Calculated properties

| crystal | system | functional | remark | C-H distance in the transition state (breaking bond) [Å] | magnitude of the transition state's imaginary frequency (rigid slab) [cm-1] | net Bader charge on the adsorbate in the transition state [e] | zero-point correction to the forward barrier [eV] |
|---|---|---|---|---|---|---|---|
| loss of one H atom from adsorbed CCCH2CHC(O)O to the Ir(100) surface, leaving CCCH2CC(O)O* and H* | - | rev-vdW-DF2 | - | 1.48 | 752 | -1.05 | -0.17 |
| the reaction HCHO* → HCO* + H* on Mo(110) precovered with 1.8 CH2CHCHCH2 per nm² | 1.12 nm² cell | rev-vdW-DF2 | the layer has a lower arrangement that the search missed | 1.64 | 918 | -1.20 | -0.13 |
| the reaction CH3CH(CH2)CH3* → CH3C(CH2)CH3* + H* on Al/Ru-terminated RuAl(110) | - | rev-vdW-DF2 | - | 1.53 | 720 | -0.40 | -0.10 |